Computed values

hybrid DFT (HSE06) run on ordered MgS0.5Se0.25Te0.25 in P3m1, (11-20) surface plane, 4.2 Å thick finished: theoretical band gap = 4.0 eV
DFT-PBE run on ScMo2Ga4 in I4/mmm, (101) surface plane, 4.1 Å thick finished: theoretical band gap = 0.0 eV